{"compound": "bare (010) β-Ga2O3", "system": "surface Ga atom (bonded to 5 O; 1.7 Å below the adsorbate-free surface's top heavy atom) beside intact adsorbed HfCl4, θ = 0.73 nm⁻²", "method": "r2SCAN+rVV10", "remark": "the surface is metastable, as it has a lower form; at best metastable, as a reacted form is lower; a bond of the surface opens", "shortest Ga–O bond [Å]": 1.85, "longest Ga–O bond [Å]": 2.04}